- In2PdSn in P3m1: SevenNet-l3i5 (machine-learned potential) ΔE_f -0.19 eV per atom
- Ti4Ga2CN in P-3m1, no. 164: SevenNet-0 (machine-learned potential) min. optical phonon freq. at Γ (imag. as negative) 70.60 cm⁻¹